Computed values

Formula, Symmetry, System, Functional, Remark, Result
ordered CaS₀.₂₅Se₀.₇₅, "Cmmm, No. 65", -1.2% biaxial strain in the (001) plane, PBEsol, -, calculated band gap 1.83 eV
Zr₃PdAl₃Ge₂ (zirconium palladium aluminum germanide), "P6̄2m, No. 189", -, PET-OMat-S (machine-learned potential), -, bulk modulus 114 GPa
NaAg₃TiS₄ (sodium silver titanium sulfide), "P4̄3m, No. 215", -, PET-OMat-S (machine-learned potential), without LO-TO splitting, highest zone-center phonon frequency 373 cm⁻¹
intermetallic ZrTaRu₂, "P4/mmm, No. 123", -, HSE06, -, formation energy -0.67 eV per atom
ordered TiSi₀.₅Sn₀.₅, "I4̄m2, No. 119", -, PBEsol, -, "resistivity times mean free path, ρλ (mean over directions) 12.65 10⁻¹⁶ Ω m²; resistivity times mean free path, ρλ (in the basal plane) 13.17 10⁻¹⁶ Ω m²; resistivity times mean free path, ρλ (along c) 11.74 10⁻¹⁶ Ω m²; Poisson's ratio (Hill average) 0.274; longitudinal speed of sound in a polycrystal 6.051 km/s; transverse speed of sound in a polycrystal 3.376 km/s"
GaIn2AlN4, I-4, -, r2SCAN, -, bulk modulus 170 GPa
LaMnSbO₆, "P312, No. 149", -, r2SCAN, -, lowest optical phonon at the zone centre (negative if imaginary) 120.4 cm⁻¹
AuGaTe₂ (gold gallium telluride), "P1, No. 1", "+1% biaxial strain in the (001) plane, other dimensions held", HSE06+D3(BJ), -, calculated band gap 0.96 eV
anti-ReO3 Cu₃N, -, -, PBEsol, -, lowest optical phonon at the zone centre (negative if imaginary) 89.48 cm⁻¹
Ta3Rh5, Cmmm, "+1.6% biaxial strain in the (001) plane, other dimensions held", r2SCAN, -, lowest optical phonon at the zone centre (negative if imaginary) 97.15 cm⁻¹
AgSeO3, P21/m, -, MACE-MPA-0 (machine-learned potential), without LO-TO splitting, highest zone-center phonon frequency 776 cm⁻¹
L21 MnFe₂Ga, "Fm3̄m, No. 225", -, PET-OMat-S (machine-learned potential), not the ground state, formation energy -0.08 eV per atom